Simulation summary

According to DFT-r2SCAN, CsTbSe₄ (P4/nbm, #125) has an energy of formation of -1.4 eV per atom.
According to vdW-DF-cx, titanium trisulfide (P2₁/m, #11) has an energy of formation of -1.1 eV per atom.
At the DFT-r2SCAN level, SrPd₆Cu₆ (Immm, #71) shows an energy of formation of -0.2 eV per atom.
At the DFT-r2SCAN level, the CaNiIn₂ (010) surface (Cmcm, #63) (remark: on (010), O next to Ca, H to Ca and In) shows a barrier to splitting adsorbed H2O in r2SCAN of 0.47 eV, an energy of H2O's fragments side by side in r2SCAN of -1.42 eV and a transition-state energy for splitting H2O in r2SCAN of -0.374 eV.